Relaxed structures from a DFT study of AlH(dmap) adsorbed on Al/Cu-terminated η2-CuAl(001) (axes b < c < a)

They can include metastable forms and reference structures, such as a clean host or a free molecule. Learned potentials proposed many of the starting structures, and made any amorphous part.

A slab (Al61C5Cu55H13NO), relaxed in rev-vdW-DF2 with the first 80 atoms held:
136
Lattice="11.861 0 0 -5.7262 10.3872 0 0 0 30" pbc="T T F"
Al 3.222 1.439 6
Cu 5.719 1.651 6.026
Al -0.295 3.516 6
Cu 2.202 3.728 6.026
Al 8.048 5.594 6
Cu -1.315 5.806 6.026
Al 4.531 7.671 6
Cu 7.028 7.883 6.026
Al 1.013 9.749 6
Cu 3.511 9.961 6.026
Al 8.217 1.863 6.053
Al 4.699 3.94 6.053
Al 1.182 6.018 6.053
Al -2.335 8.095 6.053
Al 6.008 10.173 6.053
Cu 1.074 1.818 7.314
Cu 9.417 3.895 7.314
Cu 5.9 5.973 7.314
Cu 2.382 8.05 7.314
Cu -1.135 10.128 7.314
Cu 10.333 1.429 7.399
Cu 6.815 3.507 7.399
Cu 3.298 5.584 7.399
Cu -0.219 7.662 7.399
Cu -3.737 9.739 7.399
Al 5.745 1.694 8.638
Al 2.228 3.772 8.638
Al -1.29 5.849 8.638
Al 7.054 7.926 8.638
Al 3.536 10.004 8.638
Al 2.954 0.985 8.86
Al -0.563 3.063 8.86
Al 7.78 5.14 8.86
Al 4.263 7.217 8.86
Al 0.745 9.295 8.86
Al 0.163 0.276 9.083
Al 8.507 2.353 9.083
Al 4.989 4.431 9.083
Al 1.472 6.508 9.083
Al -2.046 8.586 9.083
Cu 7.436 0.541 10.321
Cu 3.919 2.618 10.321
Cu 0.401 4.696 10.321
Cu -3.116 6.773 10.321
Cu 5.227 8.851 10.321
Cu 4.834 0.152 10.406
Cu 1.317 2.229 10.406
Cu -2.201 4.307 10.406
Cu 6.143 6.384 10.406
Cu 2.625 8.462 10.406
Al 9.552 0.107 11.668
Cu 0.189 0.319 11.694
Al 2.686 0.531 11.72
Al 6.035 2.185 11.668
Cu 8.532 2.397 11.694
Al -0.832 2.608 11.72
Al 2.517 4.262 11.668
Cu 5.015 4.474 11.694
Al 7.512 4.686 11.72
Al -1 6.34 11.668
Cu 1.497 6.551 11.694
Al 3.995 6.763 11.72
Al -4.518 8.417 11.668
Cu -2.02 8.629 11.694
Al 0.477 8.841 11.72
Cu 7.404 0.486 12.982
Cu 3.886 2.564 12.982
Cu 0.369 4.641 12.982
Cu -3.148 6.718 12.982
Cu 5.195 8.796 12.982
Cu 4.802 0.097 13.067
Cu 1.284 2.175 13.067
Cu -2.233 4.252 13.067
Cu 6.111 6.33 13.067
Cu 2.593 8.407 13.067
Al 0.214 0.362 14.305
Al 8.557 2.44 14.305
Al 5.04 4.517 14.305
Al 1.523 6.595 14.305
Al -1.995 8.672 14.305
Al 5.786 1.757 14.529
Al 2.268 3.834 14.518
Al -1.232 5.916 14.522
Al 7.093 7.992 14.538
Al 3.57 10.071 14.528
Al 2.984 1.028 14.748
Al -0.521 3.089 14.739
Al 4.274 7.27 14.746
Al 0.771 9.338 14.749
Al 7.783 5.208 14.776
Cu 10.249 1.282 16.07
Cu 6.734 3.363 16.071
Cu 3.201 5.443 16.055
Cu -2.834 7.178 16.143
Cu -0.34 7.54 16.091
Cu -3.783 9.58 16.076
Cu 7.698 0.986 16.188
Cu 4.172 3.05 16.164
Cu 0.661 5.114 16.15
Cu 5.469 9.281 16.158
Al 0.594 0.951 17.126
Al 5.387 5.136 17.124
Al 1.86 7.214 17.126
Cu 3.038 1.139 17.244
Al 8.938 3.066 17.181
Cu -0.453 3.163 17.248
Cu 0.831 9.446 17.242
Al 5.484 1.259 17.261
Al 1.995 3.377 17.301
Cu 7.851 5.268 17.31
Cu 4.313 7.358 17.257
Al 6.756 7.541 17.305
Al 3.297 9.605 17.306
Al -1.426 5.385 17.388
Al -1.663 9.259 17.428
Al -2.978 6.923 18.808
H -1.453 6.036 19.008
O -2.129 8.543 19.127
H 4.73 0.441 20.178
C -2.253 9.092 20.451
H -3.169 9.715 20.477
H 6.396 6.663 20.619
H 6.927 8.355 20.64
H -0.122 9.37 20.713
N -3.377 6.915 20.842
C -1.055 9.944 20.826
H 7.977 4.87 20.937
C 7.092 7.367 21.091
H -2.159 5.226 21.218
C 8.678 5.565 21.42
H -1.415 7.374 21.427
C -2.388 7.887 21.385
H -1.147 10.285 21.869
H 6.904 7.416 22.178
H -2.672 8.198 22.406
H 8.494 5.582 22.508

A slab (Al61C5Cu55H13NO), relaxed in rev-vdW-DF2 with the first 80 atoms held:
136
Lattice="11.861 0 0 -5.7262 10.3872 0 0 0 30" pbc="T T F"
Al 3.222 1.439 6
Cu 5.719 1.651 6.026
Al -0.295 3.516 6
Cu 2.202 3.728 6.026
Al 8.048 5.594 6
Cu -1.315 5.806 6.026
Al 4.531 7.671 6
Cu 7.028 7.883 6.026
Al 1.013 9.749 6
Cu 3.511 9.961 6.026
Al 8.217 1.863 6.053
Al 4.699 3.94 6.053
Al 1.182 6.018 6.053
Al -2.335 8.095 6.053
Al 6.008 10.173 6.053
Cu 1.074 1.818 7.314
Cu 9.417 3.895 7.314
Cu 5.9 5.973 7.314
Cu 2.382 8.05 7.314
Cu -1.135 10.128 7.314
Cu 10.333 1.429 7.399
Cu 6.815 3.507 7.399
Cu 3.298 5.584 7.399
Cu -0.219 7.662 7.399
Cu -3.737 9.739 7.399
Al 5.745 1.694 8.638
Al 2.228 3.772 8.638
Al -1.29 5.849 8.638
Al 7.054 7.926 8.638
Al 3.536 10.004 8.638
Al 2.954 0.985 8.86
Al -0.563 3.063 8.86
Al 7.78 5.14 8.86
Al 4.263 7.217 8.86
Al 0.745 9.295 8.86
Al 0.163 0.276 9.083
Al 8.507 2.353 9.083
Al 4.989 4.431 9.083
Al 1.472 6.508 9.083
Al -2.046 8.586 9.083
Cu 7.436 0.541 10.321
Cu 3.919 2.618 10.321
Cu 0.401 4.696 10.321
Cu -3.116 6.773 10.321
Cu 5.227 8.851 10.321
Cu 4.834 0.152 10.406
Cu 1.317 2.229 10.406
Cu -2.201 4.307 10.406
Cu 6.143 6.384 10.406
Cu 2.625 8.462 10.406
Al 9.552 0.107 11.668
Cu 0.189 0.319 11.694
Al 2.686 0.531 11.72
Al 6.035 2.185 11.668
Cu 8.532 2.397 11.694
Al -0.832 2.608 11.72
Al 2.517 4.262 11.668
Cu 5.015 4.474 11.694
Al 7.512 4.686 11.72
Al -1 6.34 11.668
Cu 1.497 6.551 11.694
Al 3.995 6.763 11.72
Al -4.518 8.417 11.668
Cu -2.02 8.629 11.694
Al 0.477 8.841 11.72
Cu 7.404 0.486 12.982
Cu 3.886 2.564 12.982
Cu 0.369 4.641 12.982
Cu -3.148 6.718 12.982
Cu 5.195 8.796 12.982
Cu 4.802 0.097 13.067
Cu 1.284 2.175 13.067
Cu -2.233 4.252 13.067
Cu 6.111 6.33 13.067
Cu 2.593 8.407 13.067
Al 0.214 0.362 14.305
Al 8.557 2.44 14.305
Al 5.04 4.517 14.305
Al 1.523 6.595 14.305
Al -1.995 8.672 14.305
Al 2.256 3.842 14.523
Al -1.248 5.912 14.523
Al 7.084 7.983 14.533
Al 3.581 10.071 14.517
Al 5.761 1.711 14.617
Al 2.939 1.034 14.734
Al -0.538 3.108 14.736
Al 7.809 5.177 14.747
Al 4.286 7.27 14.745
Al 0.799 9.302 14.736
Cu 7.675 0.96 16.11
Cu 10.244 1.296 16.057
Cu 4.163 3.023 16.079
Cu 6.747 3.368 16.116
Cu 3.228 5.442 16.06
Cu -0.318 7.514 16.073
Cu -3.822 9.585 16.067
Cu 0.663 5.136 16.163
Cu -2.877 7.191 16.166
Cu 5.482 9.288 16.159
Al 0.585 0.993 17.094
Al 1.89 7.221 17.11
Al -1.618 9.318 17.12
Cu 3.03 1.137 17.231
Cu -0.434 3.216 17.229
Cu 4.332 7.398 17.249
Cu 0.832 9.444 17.234
Al 8.976 2.974 17.336
Al 2.039 3.398 17.311
Al 5.31 5.128 17.343
Cu 7.838 5.268 17.258
Al -1.555 5.41 17.271
Al 6.788 7.496 17.291
Al 3.296 9.648 17.301
Al 5.501 1.31 17.562
Al 6.56 3.248 18.813
H 5.162 4.392 18.895
O 8.353 2.651 19.078
H 10.806 1.808 19.91
C 8.985 2.88 20.342
H 9.501 3.861 20.307
H 7.963 5.444 20.449
H 9.514 0.8 20.622
H 6.226 5.79 20.577
C 9.995 1.79 20.653
N 6.731 3.755 20.848
C 7.047 5.197 21.001
H 4.665 4.068 21.147
H 5.214 2.392 21.413
C 7.841 2.906 21.354
H 7.448 1.882 21.459
H 10.436 1.947 21.65
C 5.471 3.449 21.563
H 7.173 5.444 22.071
H 8.179 3.26 22.345
H 5.58 3.66 22.641

A slab (Al61C5Cu55H13NO), relaxed in rev-vdW-DF2 with the first 80 atoms held:
136
Lattice="11.861 0 0 -5.7262 10.3872 0 0 0 30" pbc="T T F"
Al 3.222 1.439 6
Cu 5.719 1.651 6.026
Al -0.295 3.516 6
Cu 2.202 3.728 6.026
Al 8.048 5.594 6
Cu -1.315 5.806 6.026
Al 4.531 7.671 6
Cu 7.028 7.883 6.026
Al 1.013 9.749 6
Cu 3.511 9.961 6.026
Al 8.217 1.863 6.053
Al 4.699 3.94 6.053
Al 1.182 6.018 6.053
Al -2.335 8.095 6.053
Al 6.008 10.173 6.053
Cu 1.074 1.818 7.314
Cu 9.417 3.895 7.314
Cu 5.9 5.973 7.314
Cu 2.382 8.05 7.314
Cu -1.135 10.128 7.314
Cu 10.333 1.429 7.399
Cu 6.815 3.507 7.399
Cu 3.298 5.584 7.399
Cu -0.219 7.662 7.399
Cu -3.737 9.739 7.399
Al 5.745 1.694 8.638
Al 2.228 3.772 8.638
Al -1.29 5.849 8.638
Al 7.054 7.926 8.638
Al 3.536 10.004 8.638
Al 2.954 0.985 8.86
Al -0.563 3.063 8.86
Al 7.78 5.14 8.86
Al 4.263 7.217 8.86
Al 0.745 9.295 8.86
Al 0.163 0.276 9.083
Al 8.507 2.353 9.083
Al 4.989 4.431 9.083
Al 1.472 6.508 9.083
Al -2.046 8.586 9.083
Cu 7.436 0.541 10.321
Cu 3.919 2.618 10.321
Cu 0.401 4.696 10.321
Cu -3.116 6.773 10.321
Cu 5.227 8.851 10.321
Cu 4.834 0.152 10.406
Cu 1.317 2.229 10.406
Cu -2.201 4.307 10.406
Cu 6.143 6.384 10.406
Cu 2.625 8.462 10.406
Al 9.552 0.107 11.668
Cu 0.189 0.319 11.694
Al 2.686 0.531 11.72
Al 6.035 2.185 11.668
Cu 8.532 2.397 11.694
Al -0.832 2.608 11.72
Al 2.517 4.262 11.668
Cu 5.015 4.474 11.694
Al 7.512 4.686 11.72
Al -1 6.34 11.668
Cu 1.497 6.551 11.694
Al 3.995 6.763 11.72
Al -4.518 8.417 11.668
Cu -2.02 8.629 11.694
Al 0.477 8.841 11.72
Cu 7.404 0.486 12.982
Cu 3.886 2.564 12.982
Cu 0.369 4.641 12.982
Cu -3.148 6.718 12.982
Cu 5.195 8.796 12.982
Cu 4.802 0.097 13.067
Cu 1.284 2.175 13.067
Cu -2.233 4.252 13.067
Cu 6.111 6.33 13.067
Cu 2.593 8.407 13.067
Al 0.214 0.362 14.305
Al 8.557 2.44 14.305
Al 5.04 4.517 14.305
Al 1.523 6.595 14.305
Al -1.995 8.672 14.305
Al 5.785 1.757 14.529
Al 2.268 3.834 14.518
Al -1.232 5.916 14.522
Al 7.093 7.993 14.538
Al 3.57 10.071 14.528
Al 2.984 1.028 14.748
Al -0.521 3.09 14.739
Al 4.274 7.27 14.746
Al 0.771 9.338 14.748
Al 7.783 5.209 14.776
Cu 10.249 1.282 16.07
Cu 6.734 3.363 16.071
Cu 3.2 5.443 16.055
Cu -2.834 7.178 16.144
Cu -0.34 7.54 16.091
Cu -3.783 9.58 16.076
Cu 7.698 0.986 16.188
Cu 4.171 3.05 16.164
Cu 0.66 5.115 16.151
Cu 5.469 9.281 16.158
Al 0.593 0.951 17.127
Al 5.386 5.136 17.124
Al 1.86 7.214 17.127
Cu 3.038 1.14 17.245
Al 8.937 3.067 17.18
Cu -0.453 3.164 17.248
Cu 0.832 9.446 17.24
Al 5.484 1.26 17.262
Al 1.994 3.377 17.301
Cu 7.85 5.268 17.309
Cu 4.313 7.358 17.257
Al 6.755 7.54 17.304
Al 3.297 9.605 17.306
Al -1.427 5.385 17.39
Al -1.662 9.26 17.427
Al -2.981 6.928 18.806
H -1.459 6.034 19.012
O -2.126 8.543 19.126
H 4.826 0.391 20.183
C -2.209 9.081 20.458
H -3.104 9.732 20.506
H 6.382 6.736 20.616
H 6.964 8.412 20.63
H -0.067 9.287 20.687
N -3.383 6.928 20.838
C -0.978 9.888 20.822
H 7.91 4.899 20.934
C 7.1 7.422 21.085
H -2.216 5.204 21.215
C 8.631 5.573 21.417
H -1.407 7.331 21.411
C -2.367 7.87 21.382
H -1.042 10.22 21.871
H 6.913 7.481 22.172
H -2.634 8.179 22.408
H 8.448 5.596 22.505

A slab (Al61C5Cu55H13NO), relaxed in rev-vdW-DF2 with the first 80 atoms held:
136
Lattice="11.861 0 0 -5.7262 10.3872 0 0 0 30" pbc="T T F"
Al 3.222 1.439 6
Cu 5.719 1.651 6.026
Al -0.295 3.516 6
Cu 2.202 3.728 6.026
Al 8.048 5.594 6
Cu -1.315 5.806 6.026
Al 4.531 7.671 6
Cu 7.028 7.883 6.026
Al 1.013 9.749 6
Cu 3.511 9.961 6.026
Al 8.217 1.863 6.053
Al 4.699 3.94 6.053
Al 1.182 6.018 6.053
Al -2.335 8.095 6.053
Al 6.008 10.173 6.053
Cu 1.074 1.818 7.314
Cu 9.417 3.895 7.314
Cu 5.9 5.973 7.314
Cu 2.382 8.05 7.314
Cu -1.135 10.128 7.314
Cu 10.333 1.429 7.399
Cu 6.815 3.507 7.399
Cu 3.298 5.584 7.399
Cu -0.219 7.662 7.399
Cu -3.737 9.739 7.399
Al 5.745 1.694 8.638
Al 2.228 3.772 8.638
Al -1.29 5.849 8.638
Al 7.054 7.926 8.638
Al 3.536 10.004 8.638
Al 2.954 0.985 8.86
Al -0.563 3.063 8.86
Al 7.78 5.14 8.86
Al 4.263 7.217 8.86
Al 0.745 9.295 8.86
Al 0.163 0.276 9.083
Al 8.507 2.353 9.083
Al 4.989 4.431 9.083
Al 1.472 6.508 9.083
Al -2.046 8.586 9.083
Cu 7.436 0.541 10.321
Cu 3.919 2.618 10.321
Cu 0.401 4.696 10.321
Cu -3.116 6.773 10.321
Cu 5.227 8.851 10.321
Cu 4.834 0.152 10.406
Cu 1.317 2.229 10.406
Cu -2.201 4.307 10.406
Cu 6.143 6.384 10.406
Cu 2.625 8.462 10.406
Al 9.552 0.107 11.668
Cu 0.189 0.319 11.694
Al 2.686 0.531 11.72
Al 6.035 2.185 11.668
Cu 8.532 2.397 11.694
Al -0.832 2.608 11.72
Al 2.517 4.262 11.668
Cu 5.015 4.474 11.694
Al 7.512 4.686 11.72
Al -1 6.34 11.668
Cu 1.497 6.551 11.694
Al 3.995 6.763 11.72
Al -4.518 8.417 11.668
Cu -2.02 8.629 11.694
Al 0.477 8.841 11.72
Cu 7.404 0.486 12.982
Cu 3.886 2.564 12.982
Cu 0.369 4.641 12.982
Cu -3.148 6.718 12.982
Cu 5.195 8.796 12.982
Cu 4.802 0.097 13.067
Cu 1.284 2.175 13.067
Cu -2.233 4.252 13.067
Cu 6.111 6.33 13.067
Cu 2.593 8.407 13.067
Al 0.214 0.362 14.305
Al 8.557 2.44 14.305
Al 5.04 4.517 14.305
Al 1.523 6.595 14.305
Al -1.995 8.672 14.305
Al 5.785 1.761 14.522
Al 2.264 3.832 14.542
Al -1.243 5.918 14.522
Al 3.57 10.073 14.538
Al 7.057 7.952 14.606
Al 2.985 1.033 14.74
Al 7.841 5.155 14.738
Al 4.279 7.261 14.739
Al 0.749 9.348 14.744
Al -0.536 3.115 14.751
Cu -3.83 9.619 16.046
Cu 10.28 1.282 16.071
Cu 6.741 3.359 16.057
Cu 3.222 5.446 16.075
Cu -2.852 7.195 16.149
Cu -0.298 7.52 16.071
Cu 7.692 0.969 16.16
Cu 4.184 3.064 16.179
Cu 0.675 5.14 16.183
Cu 5.462 9.306 16.163
Al 8.945 3.042 17.116
Al 5.451 5.178 17.095
Al 1.919 7.251 17.139
Al -1.655 9.286 17.132
Cu 3.059 1.139 17.233
Cu 4.378 7.385 17.235
Al 0.58 0.952 17.341
Al 5.517 1.298 17.292
Cu -0.462 3.218 17.25
Al 1.992 3.356 17.301
Cu 7.901 5.253 17.252
Al -1.507 5.461 17.306
Cu 0.802 9.445 17.252
Al 3.241 9.681 17.419
Al 6.964 7.508 17.502
Al 5.642 9.199 18.849
H 0.373 0.285 18.98
O 3.957 9.975 19.131
H 7.517 0.991 19.98
H 9.026 1.788 20.508
C 3.395 10.015 20.451
H 4.018 7.355 20.589
H 2.701 9.158 20.56
C 8.364 0.924 20.678
H 5.678 6.736 20.703
N 5.518 8.83 20.91
C 4.973 7.468 21.12
H -4.34 8.207 21.101
H 10.867 0.44 21.411
H -4.61 9.949 21.375
C 4.585 9.876 21.404
C 6.845 8.945 21.553
H 7.971 0.968 21.705
H 4.827 7.279 22.198
H 4.254 9.652 22.435
H 6.767 8.762 22.639

A slab (Al61C5Cu55H13NO), relaxed in rev-vdW-DF2 with the first 80 atoms held:
136
Lattice="11.861 0 0 -5.7262 10.3872 0 0 0 30" pbc="T T F"
Al 3.222 1.439 6
Cu 5.719 1.651 6.026
Al -0.295 3.516 6
Cu 2.202 3.728 6.026
Al 8.048 5.594 6
Cu -1.315 5.806 6.026
Al 4.531 7.671 6
Cu 7.028 7.883 6.026
Al 1.013 9.749 6
Cu 3.511 9.961 6.026
Al 8.217 1.863 6.053
Al 4.699 3.94 6.053
Al 1.182 6.018 6.053
Al -2.335 8.095 6.053
Al 6.008 10.173 6.053
Cu 1.074 1.818 7.314
Cu 9.417 3.895 7.314
Cu 5.9 5.973 7.314
Cu 2.382 8.05 7.314
Cu -1.135 10.128 7.314
Cu 10.333 1.429 7.399
Cu 6.815 3.507 7.399
Cu 3.298 5.584 7.399
Cu -0.219 7.662 7.399
Cu -3.737 9.739 7.399
Al 5.745 1.694 8.638
Al 2.228 3.772 8.638
Al -1.29 5.849 8.638
Al 7.054 7.926 8.638
Al 3.536 10.004 8.638
Al 2.954 0.985 8.86
Al -0.563 3.063 8.86
Al 7.78 5.14 8.86
Al 4.263 7.217 8.86
Al 0.745 9.295 8.86
Al 0.163 0.276 9.083
Al 8.507 2.353 9.083
Al 4.989 4.431 9.083
Al 1.472 6.508 9.083
Al -2.046 8.586 9.083
Cu 7.436 0.541 10.321
Cu 3.919 2.618 10.321
Cu 0.401 4.696 10.321
Cu -3.116 6.773 10.321
Cu 5.227 8.851 10.321
Cu 4.834 0.152 10.406
Cu 1.317 2.229 10.406
Cu -2.201 4.307 10.406
Cu 6.143 6.384 10.406
Cu 2.625 8.462 10.406
Al 9.552 0.107 11.668
Cu 0.189 0.319 11.694
Al 2.686 0.531 11.72
Al 6.035 2.185 11.668
Cu 8.532 2.397 11.694
Al -0.832 2.608 11.72
Al 2.517 4.262 11.668
Cu 5.015 4.474 11.694
Al 7.512 4.686 11.72
Al -1 6.34 11.668
Cu 1.497 6.551 11.694
Al 3.995 6.763 11.72
Al -4.518 8.417 11.668
Cu -2.02 8.629 11.694
Al 0.477 8.841 11.72
Cu 7.404 0.486 12.982
Cu 3.886 2.564 12.982
Cu 0.369 4.641 12.982
Cu -3.148 6.718 12.982
Cu 5.195 8.796 12.982
Cu 4.802 0.097 13.067
Cu 1.284 2.175 13.067
Cu -2.233 4.252 13.067
Cu 6.111 6.33 13.067
Cu 2.593 8.407 13.067
Al 0.214 0.362 14.305
Al 8.557 2.44 14.305
Al 5.04 4.517 14.305
Al 1.523 6.595 14.305
Al -1.995 8.672 14.305
Al 2.265 3.841 14.523
Al -1.251 5.913 14.529
Al 7.097 7.985 14.521
Al 3.593 10.073 14.517
Al 5.775 1.755 14.551
Al 2.96 1.04 14.746
Al 7.809 5.179 14.743
Al 4.304 7.242 14.738
Al -0.533 3.11 14.755
Al 0.75 9.356 14.773
Cu 7.705 0.949 16.126
Cu 10.216 1.311 16.072
Cu 6.771 3.344 16.083
Cu 3.211 5.437 16.071
Cu -0.3 7.516 16.072
Cu 5.487 9.266 16.143
Cu -3.834 9.598 16.057
Cu 4.16 3.05 16.161
Cu 0.657 5.135 16.183
Cu -2.86 7.207 16.171
Al 0.546 0.979 17.128
Al 5.418 5.11 17.119
Al -1.64 9.301 17.115
Cu 7.865 5.291 17.234
Al 1.9 7.219 17.185
Cu 4.369 7.324 17.247
Cu 3.002 1.127 17.256
Cu -0.484 3.207 17.258
Al 1.983 3.371 17.301
Al -1.553 5.407 17.261
Al 6.819 7.531 17.302
Cu 0.821 9.422 17.307
Al 5.444 1.328 17.353
Al 8.89 3.009 17.439
Al 3.391 9.551 17.361
Al 7.551 0.678 18.822
H 3.418 10.266 18.929
O 8.366 2.319 19.141
H -1.813 4.242 20.187
H 9.824 1.81 20.526
C 8.908 2.431 20.473
H 8.36 4.513 20.692
H 5.304 1.044 20.815
C 9.24 3.866 20.83
N 7.36 0.532 20.893
H 2.226 8.889 20.924
H -0.081 9.686 20.875
H 3.542 10.045 21.226
C 5.947 0.278 21.27
H 6.955 2.55 21.337
C 7.816 1.867 21.385
C 2.487 9.83 21.428
H 9.574 3.927 21.878
H 5.836 0.291 22.367
H 8.153 1.794 22.434
H 2.327 9.727 22.515
